Within transition-state theory on optB88-vdW//r2SCAN+rVV10 (no better than guessing on published processes), the initial uptake of (1-ethyl-1,4-cyclohexadiene)(ethylbenzene)ruthenium after the inhibitor aniline (100 Pa; a layer with a one-molecule gap in each cell wherever it stays) on bare Ru(0001) vs. a-SiO2 (4.1 OH/nm²) (10 Pa precursor partial pressure) (remark: r2SCAN+rVV10 missed its lab check on sticking probabilities; first steps on ideal surfaces, not a film's selectivity; one patch of a glass that a learned potential made; the limits are for a further step that takes 1 s or no time; the reference surface relaxed to a lower form; the slab has a lower form; this approach missed its lab check on selectivity; uptake on Ru(0001) may be too high; uptake on SiO2 is rough) is found to have a lower limit of log10 of the uptake-rate ratio Ru(0001)/SiO2 at 250 °C of 0.0, a lower limit of log10 of the uptake-rate ratio Ru(0001)/SiO2 at 350 °C of 0.0, an upper limit of log10 of the uptake rate on Ru(0001) over that on SiO2 at 250 °C of 4.6 and an upper limit of log10 of the uptake rate on Ru(0001) over that on SiO2 at 350 °C of 5.8.